Simulation summary

Compound	Symmetry	System	Functional	Remark	Result
NiSi	Pmmn	(011)-oriented top face, current lying in the (011) plane and normal to [100], single-crystalline, specularity p = 0, a axis shorter than b	r²SCAN + a Boltzmann size-effect model	not checked against measurements; its bulk resistivity comes from a calculation that missed its lab check	resistivity at 295 K for a film thickness of 5 nm 22.6 μΩ cm; resistivity at 295 K for a film thickness of 10 nm 15.8 μΩ cm; resistivity at 295 K for a film thickness of 20 nm 12.1 μΩ cm
low-quartz SiO2 (0001) surface covered with geminal silanols at 9.7 OH groups per nm²	-	etch step (*O)SiF3 + Cl2(g) → *OCl + SiClF3(g) (Cl2 breaking the last Si-O back bond; once the site has reacted with 1 HF), 1.44 nm² surface cell	transition-state theory on HSE06-D3(BJ)//r²SCAN+rVV10 with a CCSD(T) cluster correction	r2SCAN+rVV10 missed its lab check on barriers; a lower path may exist	log₁₀ of the barrier-crossing rate (s⁻¹ per free site) from the gas phase at 25 °C and 1 Torr -56.3; log₁₀ of the barrier-crossing rate (s⁻¹ per free site) from the gas phase at 250 °C and 1 Torr -31.4; log₁₀ of the barrier-crossing rate (s⁻¹ per free site) from the gas phase at 600 °C and 1 Torr -18.0; log10 k (k in s⁻¹, reaction from the adsorbed state, 25 °C) -49.4; log10 k (k in s⁻¹, reaction from the adsorbed state, 250 °C) -23.5